DFT results

Calculations on a carbon–carbon defect pair (C_{O}–C_{O}) in α-quartz SiO2 (P3_221, #154) (charge -1, spin 1/2, about C1 symmetry, nucleus: O with 2 Si at 1.59 to 1.63 Å, 3.66 Å from the atom with the most spin) with HSE yield an oxygen-17 hyperfine interaction tensor eigenvalue closest to zero of -21.8 MHz, a ¹⁷O A-tensor eigenvalue of intermediate magnitude of -22.0 MHz, a ¹⁷O HFC principal value Aii (greatest in magnitude) of -26.9 MHz and an A_iso^core(¹⁷O) of 0.74 MHz.